Computed values

Crystal & Space group & Method & Mean Bader basin volume V_Bader of Sc [Å^3] & Mean Bader basin volume V_Bader of In [Å^3] & Mean Bader basin volume V_Bader of Al [Å^3] \\
\hline
AlInSc2 & Cmmm & r2SCAN & 13.3 & 29.9 & 26.8 \\